Simulation summary

1. first transition state for Ga-O bond cleavage by HF with H3O⁺ in the Ga2O3 cluster model GaF2(H2O)-OGa(OH)2(H2O) in water, 3 further explicit waters, etchant at 1 mol/L, its parts already together, a path on which the metal first binds the new group; at this point: Ga-F forms and H transfer: ωB97M-V/SMD//B3LYP-D4 Wiberg bond order (WBO) of the gallium–oxygen bond to the leaving group 0.52, intrinsic atomic orbital (IAO) charge on the Ga center 1.50 e, partial charge on the leaving oxygen from intrinsic atomic orbital analysis -0.80 e, WBI of the forming Ga–F bond 0.11